First-principles data

| Compound | Symmetry | Theory | Lowest optical-branch frequency at the BZ center (negative for an imaginary mode) [cm^-1] |
|---|---|---|---|
| Sc₄Ru₂ZnGa | R3̄m, rhombohedral | PET-MAD-S 1.6 (machine-learned potential) | 91.83 |